crystal; system; theory; remark; result
the reaction NH3* → NH2* + H* on Rh(211) precovered with 1.7 acac per nm²; 1.78 nm² cell, acac: acetylacetonate; RPBE//rev-vdW-DF2; any barrier to entering the layer is left out; energy of the transition state relative to the gas-phase reactant 0.39 eV
the reaction SiCl4* → SiCl3* + Cl* on Si-terminated Mo3Si(110) precovered with 8.9 O per nm²; 1.35 nm² cell; RPBE//rev-vdW-DF2; "the layer has a lower arrangement that the search missed; the layer rearranges into a higher form than its reference, and a lower one may exist"; energy of the transition state relative to the gas-phase reactant 1.93 eV
reaction Ru(cod)(CO)3* → Ru(CO)3* + cod* on Ru(0001) precovered with 7.5 O per nm²; 1.59 nm² cell, cod: 1,5-cyclooctadiene; rev-vdW-DF2; "this method missed its lab check on clean surfaces' barriers; the barrier may be far too high, as the path may not begin at the reactant's lowest pose; only an estimate, as no saddle converged"; "energy of the transition state relative to the gas-phase reactant -0.87 eV; energy of the transition state less that on the clean surface, both relative to the gas 1.04 eV"
reaction AlI3* → AlI2* + I* on Al-terminated θ-CuAl2(001) precovered with 15.7 Al per nm²; 1.46 nm² cell; r2SCAN+rVV10//rev-vdW-DF2; the same calculation in rev-vdW-DF2 missed its lab check on clean surfaces' barriers; energy of the transition state relative to the gas-phase reactant -1.94 eV
dissociation of adsorbed MoO₂F₂ into adsorbed MoOF₂ and O on Si-precovered Mo(110) (10.7 Si atoms per nm²); 1.12 nm² cell; optB88-vdW//rev-vdW-DF2; "the same calculation in rev-vdW-DF2 missed its lab check on clean surfaces' barriers; the barrier may be too high, as the path starts above the reactants' lowest state"; energy of the transition state relative to the gas-phase reactant -1.14 eV
reaction Pt(CH3)3(Cp)* → Pt(CH2)(CH3)2(Cp)* + H* on Si-terminated PtSi(011) (axes b < a < c) precovered with 3.8 CH3 per nm²; 1.58 nm² cell; RPBE//rev-vdW-DF2; -; energy of the transition state relative to the gas-phase reactant 1.98 eV
the reaction Al(C2H5)3* → Al(C2H5)2* + C2H5* on Al-terminated RuAl(100) precovered with 5.6 Cl per nm²; 1.07 nm² cell; r2SCAN+rVV10//rev-vdW-DF2; "the same calculation in rev-vdW-DF2 missed its lab check on clean surfaces' barriers; the search may have missed a lower arrangement of the layer; any barrier to entering the layer is left out"; energy of the transition state relative to the gas-phase reactant -1.57 eV
AlI₃* dissociating into AlI₂* and I* on Al/Ni-terminated NiAl (110) precovered with 2.4 1-dimethylamino-2-propoxide per square nanometre; 1.64 nm² cell, dmap: 1-dimethylamino-2-propoxide; rev-vdW-DF2; "this method missed its lab check on clean surfaces' barriers; the layer has a lower arrangement that the search missed; the saddle has no imaginary mode on a rigid slab; any barrier to entering the layer is left out"; energy of the transition state relative to the gas-phase reactant -1.18 eV
NiCl₂* → NiCl* + Cl* on I-precovered Ni/Si-terminated NiSi(111) (5.2 I/nm²); 1.16 nm² cell; rev-vdW-DF2; "this method missed its lab check on clean surfaces' barriers; the barrier may be too high, as the path starts above the reactants' lowest state; the saddle has no imaginary mode on a rigid slab; the layer rearranges into a higher form than its reference, and a lower one may exist; any barrier to entering the layer is left out; the saddle is mainly another motion than the bond's breaking"; energy of the transition state relative to the gas-phase reactant -2.46 eV
reaction Co(acac)2* → Co(CH3C(O)CHC(CH2)O)(acac)* + H* on Co/Si-terminated CoSi(100) precovered with 3.8 I per nm²; 1.56 nm² cell, acac: acetylacetonate; RPBE//rev-vdW-DF2; "the barrier may be too high, as the path starts above the reactants' lowest state; the search may have missed a lower arrangement of the layer"; "energy of the transition state relative to the gas-phase reactant 2.96 eV; energy of the transition state less that on the clean surface, both relative to the gas 2.33 eV"
Al(C₂H₅)₃* → Al(C₂H₅)₂* + C₂H₅* on Cl-precovered (6.9 nm⁻²) Al/Sc-terminated Al₃Sc(111); 1.16 nm² cell; rev-vdW-DF2; "this method missed its lab check on clean surfaces' barriers; the layer rearranges into a higher form than its reference, and a lower one may exist; any barrier to entering the layer is left out"; energy of the transition state relative to the gas-phase reactant -0.40 eV
reaction AlH3(N(CH3)3)* → AlH3* + N(CH3)3* on Ir(111) precovered with 1.9 hfac per nm²; 1.61 nm² cell, hfac: hexafluoroacetylacetonate; rev-vdW-DF2; "this method missed its lab check on clean surfaces' barriers; the barrier may be too high, as the path starts above the reactants' lowest state; only an estimate, as no saddle converged; further bonds break past the saddle"; energy of the transition state relative to the gas-phase reactant -2.56 eV
decomposition of WOCl₄* to WOCl₃* + Cl* over silicon-terminated tetragonal WSi₂(112) with preadsorbed hydrogen (7.2 atoms/nm²); 1.24 nm² cell; r2SCAN+rVV10//rev-vdW-DF2; "the same calculation in rev-vdW-DF2 missed its lab check on clean surfaces' barriers; the layer rearranges into a higher form than its reference, and a lower one may exist; any barrier to entering the layer is left out; DFT didn't follow the whole path"; energy of the transition state relative to the gas-phase reactant -1.13 eV
the reaction Al(C2H5)3* → Al(C2H5)2* + C2H5* on Al-terminated γ-TiAl(110) precovered with 8.8 CH3 per nm²; 1.37 nm² cell; RPBE//rev-vdW-DF2; "the layer has a lower arrangement that the search missed; the surface itself rearranges; the search may have missed a lower arrangement of the layer; may include a further rebuilding of the surface; the layer is metastable"; energy of the transition state relative to the gas-phase reactant 3.59 eV
surface reaction SiH₂Cl₂_ad → SiHCl₂_ad + H_ad on Si-terminated TaSi₂(101̄2) in the presence of 9.2 coadsorbed Cl per nm²; 1.53 nm² cell; rev-vdW-DF2; "this method missed its lab check on clean surfaces' barriers; the layer has a lower arrangement that the search missed; the barrier may be too high, as the path starts above the reactants' lowest state; the surface itself rearranges; counts from the reactant's rearranged layer; the top may be too high, as its layer is in a higher form than the reactant's; may include a further rebuilding of the surface; the layer is metastable"; energy of the transition state relative to the gas-phase reactant 2.12 eV
reaction SiCl4* → SiCl3* + Cl* on Si-terminated IrSi(011) (axes b < a < c) precovered with 7.6 Cl per nm²; 1.57 nm² cell; RPBE//rev-vdW-DF2; "the barrier may be too high, as the path starts above the reactants' lowest state; the layer rearranges into a higher form than its reference, and a lower one may exist"; "energy of the transition state relative to the gas-phase reactant 4.13 eV; energy of the transition state less that on the clean surface, both relative to the gas 2.74 eV"